DFT results

- orthorhombic AcBr₂I [Cmcm], +3% uniaxial deformation along [010]: PBE0 calculated min. direct gap 4.610 eV
- tetragonal In₂B₃N₅ [I-4m2], at a pressure of 2 GPa: r²SCAN calculated min. direct gap 0.912 eV
- cubic AuBa₂As [Fm-3m], cell parameters taken from Ba₂AuSb: HSE06 calculated min. direct gap 1.289 eV
- Ba3Sr3Te2Se4 [C2]: HLE17 calculated min. direct gap 2.987 eV